Calculated properties

pristine TiN (100) facet, O atom (in C3H5O2; bonded to C, and to Ti of the surface; one of 2 alike) of reacted EtCOOH (split into C3H5O2 (on Ti) and H (on Ti)), areal coverage of 0.86 per square nanometer by RPBE ΔSCF on r²SCAN+rVV10 geometries (remark: not checked against measurements; other products may be lower) → core-level O 1s binding-energy shift (relative to O bonded to C in gaseous EtCOOH, after adding the adsorbate-free surface's work function) -3.45 eV
AlH(CH₃)₂* + NiCl₂* → AlH(CH₃)₂Cl* + NiCl* step on the (110) surface of NiAl with mixed Al/Ni termination by harmonic transition-state theory on r²SCAN+rVV10//rev-vdW-DF2 (remark: the same calculation in rev-vdW-DF2 missed its lab check on barriers; only an estimate, as no saddle converged; further bonds break past the saddle) → log10 of the forward rate constant in s⁻¹ (200 °C, per site at unit coverages) -0.1, log10 of the forward rate constant in s⁻¹ (300 °C, per site at unit coverages) 1.9, log10 of the forward rate constant in s⁻¹ (400 °C, per site at unit coverages) 3.4, log10 of the backward rate constant in s⁻¹ (300 °C, per site at unit coverages) 9.3
a-Si₃N₄ surface bearing 4.3 NH₂ groups and 4.3 NH groups per nm², reaction N-H* + Si2Cl6 → N-Si(SiCl3)Cl2* + HCl, in-plane cell area 1.16 nm², pressure of the gas 10 Pa by transition-state theory on ωB97M-V//r²SCAN+rVV10 (remark: r2SCAN+rVV10 missed its lab check on sticking probabilities; its edge-sharing tetrahedra may be unusually reactive; one patch of a glass that a learned potential made; the slab has a lower form) → log10 of the reaction probability per collision (250 °C) -1.5
bare W(110) surface, reaction HfCp(NMe2)3 → C11H22HfN3* + H* (by C-H scission; HfCp(NMe2)3 = (cyclopentadienyl)tris(dimethylamido)hafnium) at a full inhibitor layer of butyl(dimethylamino)dimethylsilane (bound by SiMe2(nBu)(NMe2) → SiC8H20N* + ½ H2; 2.0 per nm²), in-plane cell area 1.48 nm², pressure of the gas 10 Pa by transition-state theory on optB88-vdW//r²SCAN+rVV10 (remark: not checked against measurements; a product has no bond to the surface, and might desorb; assumes that the H is carried off; with estimated vibrations) → log10 of the net rate per site in s⁻¹, ignoring competing reactions (150 °C) -12.1, log10 of the net rate per site in s⁻¹, ignoring competing reactions (250 °C) -11.1, log10 of the net rate per site in s⁻¹, ignoring competing reactions (350 °C) -10.5
regular Zn-O bond near the a-Al₂O₃/a-InGa₃Zn₂O₈ interface, 0.5 Å into the amorphous InGa3Zn2O8 from interface 2, total charge 0, reaction: among the atoms of Zn-O + H2O, a step that breaks O-Al, Al-O and O-H and forms In-O, O-Al and O-H by r²SCAN (remark: one path at one site in one model; a more direct path may be much lower; only H's modes are counted, with one too many at the saddle; not checked against measurements) → zero-point correction to the forward barrier (with hydrogen) -0.095 eV, zero-point correction to the forward barrier (with deuterium) -0.067 eV, zero-point correction to the reverse barrier (with hydrogen) -0.094 eV, zero-point correction to the reverse barrier (with deuterium) -0.067 eV, zero-point correction to the reaction energy (with hydrogen) -0.001 eV, zero-point correction to the reaction energy (with deuterium) -0.001 eV
monoclinic P21/c HfO₂ co-doped with Al (6.25%) and Nb (6.25%) on the cation sublattice, unstressed, disorder represented by a single Hf₂₈Al₂Nb₂O₆₄ quasirandom cell by r²SCAN+rVV10 → mean static permittivity (at fixed strain) 18.3, lowest principal static permittivity (at fixed strain) 15.1, middle principal static permittivity (at fixed strain) 19.2, highest principal static permittivity (at fixed strain) 20.7
second intermediate in the aqueous cleavage of the Ti-N bond of Ti(OH)3-NHTi(OH)3 (a cluster model of the oxidised surface of a nitride of Ti) by oxalic acid, 3 further explicit waters, etchant at 1 mol/L, a path on which the metal first binds the new group; at this point: with the bond whole and a new group other than water on the metal by ωB97M-V/SMD//B3LYP-D4 → Ti-N Wiberg bond order (bond to the leaving group) 0.47, intrinsic atomic orbital charge on the central Ti 1.48 e, intrinsic atomic orbital charge on the leaving N -0.93 e
non-crystalline In–Ga–Zn oxide with [In]:[Ga]:[Zn] = 2:1:1, O vacancy (charge +1; the missing O was bonded to 2 In and 2 Zn; nearest metals Zn at 2.2 Å, In at 2.2 Å, In at 2.3 Å, Zn at 2.5 Å and Zn at 3.5 Å) by r²SCAN (remark: not checked against measurements; a learned potential made the glass; it may ionize in a larger cell; this form is never the stable one in HSE06) → standard deviation of the whole ESR pattern from In, Ga and H hyperfine splittings 163.4 mT, standard deviation of the whole ESR pattern from In, Ga and H hyperfine splittings (without the nucleus that adds most) 95.6 mT, participation ratio of the spin (as a share of a cell of about 170 atoms) 0.143
amorphous In-Ga-Zn oxide (In:Ga:Zn = 2:1:2), Ga atom (with a share of the trapped electrons; neighbours O at 1.84, 1.85, 1.86 and 1.89 Å; nearest metal Ga at 2.96 Å; 2.4 Å from the defect) at an O vacancy (charge 0; the missing O was bonded to 1 In, 1 Ga and 1 Zn; nearest metals Zn at 1.7 Å, In at 1.8 Å, Ga at 2.4 Å, Zn at 2.9 Å and In at 3.2 Å) by r²SCAN (remark: a learned potential made the glass) → gain of s electrons in the atom's sphere (relative to the same atom without the defect) 0.05
gas-phase dissociative ionization e⁻ + Mo(NtBu)2F2 → Mo(NtBu)F2 + NtBu⁺ (rearranged) + 2 e⁻ by ωB97M-V//ωB97X-D3(BJ) (remark: not checked against measurements; the double hybrid and the other functionals disagree) → thermochemical threshold energy at 0 K 10.34 eV
amorphous-phase InGaZnO₄, Ga atom (bonded to 5 O at 1.93 to 1.97 Å), quenched structure 4, no defects by LAK on r²SCAN geometries (remark: such values missed their lab check; a learned potential made the glass) → quadrupole coupling C_Q of ⁷¹Ga 16.7 MHz
amorphous In-Zn oxide (In:Zn = 1:3), O atom (bonded to 3 In and 1 Zn at 2.15 to 2.17 Å), defect-free, quenched sample 4 by LAK on r²SCAN geometries (remark: such values missed their lab check; a learned potential made the glass) → quadrupole coupling C_Q of ¹⁷O 1.71 MHz
reaction 1/3 [CuCl]3(g) → Cu(s) + 1/2 Cl2(g) by rev-vdW-DF2 (remark: this method missed its lab check, putting depositions too far uphill) → electronic reaction energy 0.62 eV, reaction free energy with each gas at 1 bar (200 °C) 0.59 eV, reaction free energy with each gas at 1 bar (300 °C) 0.58 eV, reaction free energy with each gas at 1 bar (400 °C) 0.57 eV
Os₂Al₃ (I4/mmm, tetragonal), Al self-interstitial by r²SCAN (remark: a host atom left its site as it relaxed) → relaxation volume (245-site supercell) 24.5 Å³, distance from the defect atom to the nearest Al atom 2.26 Å
PH₃ adsorbed on CoSi(100) exposing both Co and Si atoms by RPBE//rev-vdW-DF2 (remark: the same calculation in rev-vdW-DF2 missed its lab check) → adsorption energy (negative if bound) -1.15 eV
reaction Ru(tmm)(CO)3* → Ru(CO)3* + tmm* on Ru(0001) precovered with 7.5 NH per nm², 1.59 nm² cell, tmm: trimethylenemethane by rev-vdW-DF2 (remark: this method missed its lab check on clean surfaces' barriers; the barrier may be too high, as the path starts above the reactants' lowest state; DFT didn't follow the whole path; the clean surface's value is doubtful; it binds differently on the clean surface) → energy of the transition state less that on the clean surface, both relative to the gas 2.01 eV